DFT results

With MGGAC, we obtain for a two-dimensional (2D) nanosheet of monoclinic Ga2Se5 (space group C2/m, no. 12) (2 layers) a VBM depth below vacuum of 5.96 eV.